Computed values

1. isolated Ti adatom on single-layer MoS2: r2SCAN+rVV10 (remark: the adatom is metastable, as it's lower once it enters or rearranges the surface; functionals disagree on its spin) minimum adatom–S distance in the ground-state adsorption geometry 2.32 Å, height h at the preferred adsorption site, above the top atom of the clean surface 1.41 Å, Bader charge at the preferred adsorption site 1.23 e, magnitude of the Hirshfeld atomic spin population N↑ − N↓ of the adatom at the minimum-energy site 2.03 Bohr magnetons